Calculated properties

vdW-DF-C09 gives PbMgSb4O12 (space group No. 162) (remark: doubtful) a hole mass (harmonic mean over directions) of 2.371 m_e. DFT-PBE predicts that tetragonal Mg2TiO4 (-3% (001) biaxial strain) has a hole mass (harmonic mean over directions) of 1.797 m_e. DFT-PBEsol predicts that BeLa2As2Te (space group No. 187) has a hole mass (harmonic mean over directions) of 0.454 m_e. DFT-r2SCAN predicts that wolframite-type MgWO4 (space group P2/c) (+1.6% biaxial strain in the (100) plane) (remark: doubtful) has a hole mass (harmonic mean over directions) of 4.008 m_e. GLLB-SC predicts that antifluorite Na2Se (space group Fm-3m) (-1% biaxial strain in the (110) plane) (remark: doubtful) has a hole mass (harmonic mean over directions) of 1.073 m_e. DFT (LDA) predicts that AgAlO2 (space group No. 160) has a hole mass (harmonic mean over directions) of 1.151 m_e. DFT-PBEsol predicts that LaYAl2O6 (space group R32) (-2.4% biaxial strain in the (0001) plane) (remark: doubtful) has a hole mass (harmonic mean over directions) of 1.596 m_e. r²SCAN+rVV10 gives SrCaZr2O6 (space group No. 123) (remark: doubtful) a hole mass (harmonic mean over directions) of 1.268 m_e. DFT-PBE predicts that tetragonal YOCl (space group P4/nmm) has a hole mass (harmonic mean over directions) of 0.978 m_e. DFT-PBEsol gives Ge2TiZrO6 (space group P4/mmm) (remark: doubtful) a hole mass (harmonic mean over directions) of 1.595 m_e. DFT-PBEsol predicts that BaTe2 (space group No. 140) (+2% biaxial strain parallel to (001), zero out-of-plane strain) has a hole mass (harmonic mean over directions) of 0.386 m_e, an energy relative to the unstrained cell of 7.130 meV/atom and a mean in-plane stress, positive in tension of 1.505 GPa. DFT-PBEsol gives Na2Li2SeTe (space group No. 99) (remark: doubtful) a hole mass (harmonic mean over directions) of 0.635 m_e. DFT-PBE predicts that Ca2GeO4 (space group No. 186) (remark: doubtful) has a hole mass (harmonic mean over directions) of 1.863 m_e. DFT (LDA) predicts that InAlZnO4 (space group R3m) (remark: doubtful) has a hole mass (harmonic mean over directions) of 2.977 m_e. DFT-PBEsol predicts that wolframite-type ScNbO4 (+2% biaxial strain parallel to (001), zero out-of-plane strain) (remark: doubtful) has a hole mass (harmonic mean over directions) of 2.414 m_e. GLLB-SC gives cubic Cs2AgBiCl6 a hole mass (harmonic mean over directions) of 0.481 m_e.